Relaxed structures from a DFT study of RhF6 adsorbed on Si-terminated MnP-type RhSi(011) (axes b < a < c) precovered with 12.6 Si per nm²

They can include metastable forms and reference structures, such as a clean host or a free molecule. Learned potentials proposed many of the starting structures, and made any amorphous part.

A slab (F6Rh49Si68), relaxed in rev-vdW-DF2 with the first 48 atoms held:
123
Lattice="13.2151 0 0 -5.5688 11.9845 0 0 0 25" pbc="T T F"
Si 12.645 1.027 6
Si 5.431 1.414 6
Si 7.949 4.023 6
Si 0.735 4.41 6
Si 3.253 7.019 6
Si 9.255 7.406 6
Si -1.443 10.016 6
Si 4.559 10.403 6
Rh 10.353 0.718 6.726
Rh 1.421 2.201 6.726
Rh 5.657 3.714 6.726
Rh 9.94 5.197 6.726
Rh 0.961 6.71 6.726
Rh 5.244 8.194 6.726
Rh -3.735 9.707 6.726
Rh 0.548 11.19 6.726
Rh 3.475 0.243 6.992
Rh 7.711 1.756 6.992
Rh -1.221 3.239 6.992
Rh 3.015 4.752 6.992
Rh 7.298 6.235 6.992
Rh -1.681 7.748 6.992
Rh 2.602 9.231 6.992
Rh 6.838 10.744 6.992
Si 3.701 2.543 7.718
Si 9.702 2.93 7.718
Si -0.995 5.539 7.718
Si 5.006 5.926 7.718
Si 7.524 8.535 7.718
Si 0.31 8.922 7.718
Si 2.828 11.531 7.718
Si -4.386 11.918 7.718
Si 0.161 2.173 8.795
Si 6.162 2.559 8.795
Si 8.68 5.169 8.795
Si 1.466 5.556 8.795
Si 3.984 8.165 8.795
Si -3.23 8.552 8.795
Si -0.712 11.161 8.795
Si 5.289 11.548 8.795
Rh 6.848 0.35 9.521
Rh 11.084 1.863 9.521
Rh 2.152 3.346 9.521
Rh 6.388 4.859 9.521
Rh -2.544 6.343 9.521
Rh 1.692 7.856 9.521
Rh 5.975 9.339 9.521
Rh -3.004 10.852 9.521
Rh 4.223 1.412 9.815
Rh 8.44 2.911 9.837
Rh -0.461 4.426 9.805
Rh 3.766 5.913 9.796
Rh 8.07 7.4 9.778
Rh -0.947 8.927 9.795
Rh 3.34 10.387 9.768
Rh 7.582 11.911 9.755
Si 1.94 1.07 10.491
Si 4.44 3.702 10.54
Si 10.438 4.096 10.474
Si -0.305 6.742 10.486
Si 5.825 7.045 10.462
Si 8.264 9.697 10.48
Si 1.076 10.076 10.485
Si 9.062 0.699 10.563
Si 11.597 0.723 11.534
Si 2.257 6.772 11.527
Si 4.735 9.368 11.531
Si 5.626 0.423 11.633
Si 0.936 3.372 11.597
Si -2.484 9.741 11.617
Si 6.918 3.751 11.689
Si 9.485 6.342 11.667
Rh -1.375 3.032 12.232
Rh 6.769 10.573 12.248
Rh 3.291 0.06 12.386
Rh 2.894 4.578 12.437
Rh 7.167 6.078 12.368
Rh -1.748 7.547 12.446
Rh 2.477 9.062 12.367
Rh 0.644 1.098 12.54
Rh 7.605 1.539 12.535
Rh 0.302 5.555 12.474
Rh 4.496 7.026 12.476
Rh -0.222 10.065 12.483
Rh 9.201 4.034 12.56
Rh 8.755 8.526 12.56
Rh 4.097 11.506 12.614
Rh 4.883 2.567 12.693
Si 0.522 7.902 13.247
Si 6.4 8.347 13.204
Si 10.013 1.794 13.342
Si 2.579 2.331 13.283
Si 5.227 4.826 13.32
Si -1.937 5.212 13.272
Si -4.145 10.838 13.288
Si 1.721 11.249 13.275
Si 1.9 5.833 14.237
Si -0.836 2.107 14.324
Si 5.645 10.298 14.414
Si 3.333 7.675 14.509
Si 7.775 6.89 14.745
Si 3.334 9.984 14.669
Si 9.084 4.937 14.849
Si -1.967 11.529 14.777
Si 7.328 11.843 14.772
Si 6.973 1.178 14.906
F 2.158 2.41 14.946
Si -1.766 7.815 14.93
Si 4.726 1.645 14.957
Si 5.403 6.465 14.98
Si -3.95 8.71 14.998
Si -0.359 9.796 15.015
Si 8.791 2.632 15.123
Si -1.961 5.512 15.629
F 1.665 5.355 15.842
Si -4.003 10.904 15.915
Si 1.589 10.975 15.888
F 4.398 2.611 16.23
Si -0.827 3.477 16.255
Rh 1.342 3.408 16.696
F 1.226 1.633 17.413
F 11.468 2.795 17.392
F 0.897 4.323 18.313

A slab (F6Rh49Si68), relaxed in rev-vdW-DF2 with the first 48 atoms held:
123
Lattice="13.2151 0 0 -5.5688 11.9845 0 0 0 25" pbc="T T F"
Si 12.645 1.027 6
Si 5.431 1.414 6
Si 7.949 4.023 6
Si 0.735 4.41 6
Si 3.253 7.019 6
Si 9.255 7.406 6
Si -1.443 10.016 6
Si 4.559 10.403 6
Rh 10.353 0.718 6.726
Rh 1.421 2.201 6.726
Rh 5.657 3.714 6.726
Rh 9.94 5.197 6.726
Rh 0.961 6.71 6.726
Rh 5.244 8.194 6.726
Rh -3.735 9.707 6.726
Rh 0.548 11.19 6.726
Rh 3.475 0.243 6.992
Rh 7.711 1.756 6.992
Rh -1.221 3.239 6.992
Rh 3.015 4.752 6.992
Rh 7.298 6.235 6.992
Rh -1.681 7.748 6.992
Rh 2.602 9.231 6.992
Rh 6.838 10.744 6.992
Si 3.701 2.543 7.718
Si 9.702 2.93 7.718
Si -0.995 5.539 7.718
Si 5.006 5.926 7.718
Si 7.524 8.535 7.718
Si 0.31 8.922 7.718
Si 2.828 11.531 7.718
Si -4.386 11.918 7.718
Si 0.161 2.173 8.795
Si 6.162 2.559 8.795
Si 8.68 5.169 8.795
Si 1.466 5.556 8.795
Si 3.984 8.165 8.795
Si -3.23 8.552 8.795
Si -0.712 11.161 8.795
Si 5.289 11.548 8.795
Rh 6.848 0.35 9.521
Rh 11.084 1.863 9.521
Rh 2.152 3.346 9.521
Rh 6.388 4.859 9.521
Rh -2.544 6.343 9.521
Rh 1.692 7.856 9.521
Rh 5.975 9.339 9.521
Rh -3.004 10.852 9.521
Rh 4.21 1.399 9.759
Rh 8.459 2.931 9.825
Rh -0.48 4.39 9.786
Rh 3.761 5.911 9.82
Rh 8.055 7.408 9.787
Rh -0.946 8.896 9.79
Rh 3.347 10.389 9.773
Rh 7.58 11.926 9.8
Si 9.116 0.704 10.547
Si 1.93 1.11 10.49
Si 4.433 3.687 10.506
Si 10.467 4.081 10.502
Si -0.276 6.69 10.533
Si 5.785 7.057 10.498
Si 8.23 9.721 10.481
Si 1.072 10.065 10.461
Si 5.62 0.419 11.569
Si 11.624 0.837 11.604
Si 0.972 3.431 11.617
Si 6.964 3.816 11.645
Si 9.471 6.375 11.619
Si 2.254 6.767 11.58
Si 4.758 9.454 11.555
Si -2.474 9.72 11.572
Rh 3.305 0.066 12.247
Rh 7.615 1.577 12.39
Rh -1.323 3.112 12.443
Rh 7.176 6.141 12.4
Rh -1.757 7.554 12.432
Rh 2.486 9.077 12.359
Rh -0.215 10.088 12.444
Rh 6.779 10.654 12.414
Rh 2.935 4.596 12.503
Rh 8.782 8.581 12.521
Rh 0.702 1.14 12.613
Rh 4.967 2.597 12.558
Rh 9.213 4.079 12.563
Rh 0.307 5.617 12.635
Rh 4.516 7.091 12.61
Rh 4.098 11.583 12.649
Si 6.45 8.384 13.09
Si 5.265 4.883 13.226
Si 1.701 11.326 13.239
Si 0.522 7.978 13.283
Si -4.115 10.869 13.286
Si 9.974 1.865 13.402
Si 2.685 2.32 13.358
Si -2.058 5.347 13.366
Si -0.523 2.162 14.44
Si 6.545 1.433 14.549
Si 1.989 5.516 14.477
Si 3.042 7.766 14.453
Si 5.582 10.262 14.56
Si -1.92 11.305 14.571
Si 3.204 10.146 14.712
Si 7.621 6.894 14.798
Si 7.342 11.821 14.818
Si -0.267 4.467 14.934
F 5.638 4.654 14.871
Si 8.987 4.945 14.868
Si -1.947 7.76 14.918
Si 4.16 1.558 15.006
Si 9.135 8.664 15.01
Si -0.318 9.566 15.029
Si 8.536 2.646 15.075
Si 5.356 7.651 15.385
Si 1.372 11.213 15.815
F 2.614 4.909 15.942
Si -2.143 5.592 15.918
Si -3.951 10.835 15.884
F 4.169 2.248 16.54
F 5.007 6.564 16.729
Rh 4.618 4.455 16.751
F 6.401 4.033 17.313
F 3.731 4.381 18.418
